Calculated properties

When a polar o-phase (Pca21) HfO2 (111) film with 5 layers of metal ions and vacuum on both sides (polar axis c, with 1 × (O²⁻ added on the positive face and O²⁻ taken off on the negative face) per 45 Å² cell) is calculated with r²SCAN+rVV10 (remark: not checked against measurements; includes the effect of the field from its faces' net charge), the excess stress per face along the cell's 7.11 Å edge (positive if tensile) is 7.27 N/m, the excess stress per face perpendicular to the cell's 7.11 Å edge (positive if tensile) is 2.37 N/m and the magnitude of the shear excess stress per face along the cell's 7.11 Å edge is 0.02 N/m.